Simulation summary

Task: estimate the r2SCAN meta-GGA result for monoclinic Sc2PdSn in P2_1/m.
Answer: Fermi-level density of states 0.28 per eV per atom